Computed values

crystal & space group & functional & result & measured \\
\hline
LiTaO3 & Cmcm & PBE & lattice constant a 6.676 Å; lattice constant b 7.611 Å; lattice constant c 5.670 Å; density 5.438 g/cm³; mean distance to the nearest neighbour 1.915 Å & LiTaO3 (3m, R3c): density 7.45 g/cm³ (single crystal) \\
monoclinic Fe$_2$Sr$_2$GeO$_7$ & P2$_1$ & PBE+U & lattice constant a 5.439 Å; lattice constant b 8.257 Å; lattice constant c 8.259 Å; β of the conventional cell 90.70 ° & - \\